Task: estimate the r2SCAN on HSE06 geometries result for the yttrium-chlorine pair (Y_Zr–Cl_O) in monoclinic zirconia (charge +1, spin 1/2, on the O site with 3 Zr at a mean 2.09 Å, about C1 symmetry, nucleus: Zr with 7 O at 2.04 to 2.28 Å, 2.21 Å from the atom with the most spin) (remark: this charge is never the stable one).
Answer: quadrupole coupling eQVzz/h of ⁹¹Zr 21.1 MHz and net spin on the atom (in its Voronoi cell) -0.013 electrons